Task: estimate the GGA-PBEsol result for the band of the bend of OH bonded to Hf and Si (one mode per cell) at the reacting site after the step O-HfI3* + H2S → O-HfI2(SH)* + HI (earlier: HfI4 binds at O-H and loses I as HI) on hydroxylated (101) face of α-cristobalite SiO2 with 4.9 OH nm⁻² present as single silanols (1.6 nm² per periodic cell) (remark: not checked against measurements; the product may have lower forms).
Answer: infrared intensity (per cell, field normal to the surface) 120 km/mol

Q: What does rev-vdW-DF2 give for the band of the antisymmetric N-C stretch of CH3 bonded to N (one mode per cell) at the reacting site after the step SiMe3(NMe2) → SiMe3* + NMe2* on Si(100)-p(2×2) (clean, buckled dimers) (1.2 nm² per periodic cell) (remark: not checked against measurements; the product may have lower forms)?
A: The infrared intensity (per cell, field normal to the surface) is 1.7 km/mol.